crystal & symmetry & functional & result \\
\hline
In$_{5}$Sn & No. 12 & r²SCAN & number of 5s electrons per indium atom in filled states 1.3; In 5s-band center vs. E$_{F}$ (occupied states) -4.79 eV; number of 5p electrons per indium atom in filled states 1.7; In 5p-band center vs. E$_{F}$ (occupied states) -3.43 eV; number of 5s electrons per tin atom in filled states 1.5; Sn 5s-band center vs. E$_{F}$ (occupied states) -6.68 eV \\
K3TmV2O8 & P-3m1 & r²SCAN & number of 2p electrons per oxygen atom in filled states 4.9; centre of gravity of the occupied O 2p states with respect to the top of the valence band -1.71 eV \\